{"compound": "Ta5GaB2", "space_group": "I4/mcm", "method": "r2SCAN meta-GGA", "mean Bader charge (Ta) [e]": 0.84, "mean Bader charge (Ga) [e]": -1.27, "mean Bader charge (B) [e]": -1.47}
{"compound": "La2MnRh3Sb4", "space_group": "P-4m2", "method": "r2SCAN meta-GGA", "mean Bader charge (La) [e]": 1.57, "mean Bader charge (Mn) [e]": 0.57, "mean Bader charge (Rh) [e]": -0.91, "mean Bader charge (Sb) [e]": -0.25}
{"compound": "La2Rh3IrAs4", "space_group": "P-4m2", "method": "r2SCAN meta-GGA", "nearest neighbours (Rh–As) [Å]": 2.45, "nearest neighbours (Ir–As) [Å]": 2.55, "nearest neighbours (La–As) [Å]": 3.25}
{"compound": "ZrPdZn", "space_group": "Cmcm", "method": "r2SCAN meta-GGA", "mean Bader charge (Zr) [e]": 1.64, "mean Bader charge (Pd) [e]": -1.47, "mean Bader charge (Zn) [e]": -0.16}